Simulation summary

| formula | space group | method | remark | structural energy difference relative to the Amm2 form [meV/atom] |
|---|---|---|---|---|
| tetragonal BaTiO3 | P4mm | PBEsol | - | 0.81 |
| KLaHf₂O₆ | Fm-3m | PBEsol | - | 98.00 |
| ordered Sn₀.₅Ge₀.₅ | F-43m | MS2 | doubtful: it includes the strain energy of another functional's geometry | -89.08 |